First-principles data

Within transition-state theory on optB88-vdW//r2SCAN+rVV10 (no better than guessing on published processes), the initial uptake of (cyclopentadienyl)trimethoxohafnium after the inhibitor acetic acid (100 Pa; a full layer wherever it stays) on bare W(110) versus amorphous SiO2 with 4.1 OH per nm² (precursor at 10 Pa) (remark: r2SCAN+rVV10 missed its lab check on sticking probabilities; first steps on ideal surfaces, not a film's selectivity; one patch of a glass that a learned potential made; the slab has a lower form; this approach missed its lab check on selectivity; uptake on SiO2 may be too low; uptake on W(110) is rough) is found to have a log10 of the uptake rate on W(110) over that on SiO2 (150 °C) of -31.6.